Crystal	Theory	Remark	0 K thermochemical threshold energy [eV]
dissociative attachment process e + GaOI → O⁻ + GaI in the gas phase	ωB97M-V//ωB97X-D3(BJ)	not checked against measurements; unsure, as CCSD(T) disagrees	1.58